TASK on r²SCAN geometries predicts that crystalline BP (F-43m) containing 3.12 Be_B impurities per hundred B sites (1.3×10²¹ cm⁻³) (neutral dopants on a regular lattice, r2SCAN cell of the dopant-free crystal, SOC off) (remark: the same calculation in HSE06 missed its lab check) has a calculated change in the band gap on doping (between the host-like band edges) of -0.068 eV.
r²SCAN ΔSCF on r²SCAN+rVV10 geometries predicts that an N atom (in C6H16HfN2; bonded to 2 C and Hf) of the adsorbed product of the step O-H* + O-Hf(NEtMe)3* → (O)2Hf(NEtMe)2* + HNEtMe (earlier: Hf(NEtMe)4 binds at O-H and loses NEtMe as HNEtMe) on ZrO2(001) (monoclinic, hydroxylated, bridging OH at 7.5 nm⁻²) (θ = 0.93 nm⁻²) (remark: its lab check passed, but had no case like this; the product may have lower forms) has a core-level N 1s binding energy (from the vacuum level of the adsorbate-free surface, calibrated to one measured line) of 402.57 eV.
r²SCAN+rVV10 gives an F atom (bonded to Al of the surface; accepting 2 H bonds from O) of reacted HF (split into F (on Al) and H (on O)) on hydroxylated α-Al2O3(1-102), with 4.1 terminal OH and 4.1 bridging OH per nm² (coverage 0.82 per nm²) (remark: other products may be lower) a bond length F-Al (to the surface) of 1.75 Å, a shortest hydrogen-bond length from H to its acceptor (accepted from O) of 1.79 Å and a height above the adsorbate-free surface's top heavy atom of 0.0 Å.
r²SCAN+rVV10 gives the band of the symmetric Zr-O stretch of OH bonded to In and Zr (one mode per cell) at the reacting site after the step O-ZrCl3* + H2O → O-ZrCl2(OH)* + HCl (earlier: ZrCl4 binds at O-H and loses Cl as HCl) on amorphous InGaZnO4 with 6.9 OH/nm² (lateral cell size 1.2 nm²) (remark: one small patch, and a learned potential made the glass; other bonds also changed, which the equation doesn't show; the product may have lower forms) a mean length of the stretching bonds of 2.078 Å and a Cartesian force constant between the bond's two atoms (along the bond) of 9.2 eV/Å².
PBEsol on r²SCAN geometries predicts that Be incorporated on the Ru sublattice (BeRu) in tetragonal Ru2Al3 in I4/mmm, no. 139 (remark: not checked against measurements) has a solution energy (against bulk Be and bulk Ru) of 1.83 eV.
rev-vdW-DF2//r²SCAN+rVV10 predicts that the reaction Cl(g) → Cl(surface) on reconstructed, initially clean β-Si3N4(0001) surface with 5.3 adsorbed Cl atoms per nm² (lateral cell area of 1.50 nm²) (remark: not checked against measurements; a rebuilt layer, which a real surface needn't reach; its edge-sharing tetrahedra may be unusually reactive) has a mean reaction energy (from zero up to this coverage) of -3.59 eV.
G0W0@ωB97X-D3(BJ)//ωB97X-D3(BJ) gives gaseous MgCp(OtBu) (name: (tert-butoxo)(cyclopentadienyl)magnesium) a binding energy of occupied level 1 (counted from the highest, with levels of like energy grouped) of 9.0 eV.
ωB97M-V/SMD//B3LYP-D4 gives the aqueous cleavage of the Si-Si bond of SiH(OSiH3)(SiH3)-SiH3 (a cluster model of silicon's native oxide) by HF with H3O⁺ (3 extra explicit H2O, [preassociated etchant] = 1 M, direct route, no adduct) (remark: this method missed its lab check; the change with temperature is unreliable) a Gibbs energy barrier at 80 °C (largest rise from the reactants or any minimum reached first) of 137.9 kJ/mol and a log10 of the Eyring rate per bond in s⁻¹ (80 °C, 1 mol/L of preassociated etchant) of -7.5.
HSE06-D3(BJ)//r²SCAN+rVV10 predicts that the etch step (*NH)(*O)SiF2 + HF(g) + NH3(g) → (*NH)SiF3 + *OH + NH3(g) (HF breaking the Si-O back bond, with NH3 as the proton's relay; once the site has reacted with 1 HF) on amorphous Si2N2O with 1.7 NH2, 3.4 OH and 3.4 NH per nm² (at the Si that starts bonded to F at 1.58, F at 1.60, O at 1.62 and N at 1.68 Å, whose 1.62 Å bond breaks, 1.18 nm² cell) (remark: r2SCAN+rVV10 missed its lab check on barriers; a higher saddle may lie on the way; a proton is already shared or passed in the adsorbed state; its edge-sharing tetrahedra may be unusually reactive; one patch of a glass that a learned potential made; one site of one small amorphous model; the surface is metastable, as it has a lower form) has an activation barrier (from the adsorbed state) of 1.75 eV.
DD-r²SCAN gives a complex of Mn incorporated on the Ga sublattice and B incorporated on the Ga sublattice (MnGa–BGa) in gallium(III) nitride (GaN) (lowest-energy structure taken separately for each charge) (remark: not checked against measurements) a lowest principal value of the elastic dipole (positive if it expands the crystal) (charge +1, Fermi level at the valence band top) of -21.9 eV, a middle principal value of the elastic dipole (positive if it expands the crystal) (charge +1, Fermi level at the valence band top) of -18.5 eV and a highest principal value of the elastic dipole (positive if it expands the crystal) (charge +1, Fermi level at the valence band top) of -11.1 eV.
optB88-vdW//rev-vdW-DF2 gives the reaction chd* → cyclo[CH2CHCHCHCHCH]* + H* on Ir(111) precovered with 3.1 acac per nm² (1.61 nm² cell, acac: acetylacetonate, chd: 1,3-cyclohexadiene) (remark: the same calculation in rev-vdW-DF2 missed its lab check on clean surfaces' barriers; the layer has a lower arrangement that the search missed; the layer rearranges into a higher form than its reference, and a lower one may exist; the search may have missed a lower arrangement of the layer) an activation barrier from the adsorbed reactant of 1.25 eV and an energy of the transition state relative to the gas-phase reactant of 0.70 eV.
PBEsol ΔSCF on r²SCAN+rVV10 geometries gives a C atom (in C4H10AlO; bonded to 3 H and C; one of 2 alike) of the adsorbed product of the step O-H* + AlMe2(OiPr) → O-AlMe(OiPr)* + CH4 on amorphous Ta2O5 with 4.7 OH groups/nm² (θ = 0.79 nm⁻²) (remark: not checked against measurements; one small patch, and a learned potential made the glass; the surface is metastable, as it has a lower form; the product may have lower forms) a core-level C 1s binding-energy shift (relative to C bonded to 3 H and C in gaseous AlMe2(OiPr)) of -0.99 eV.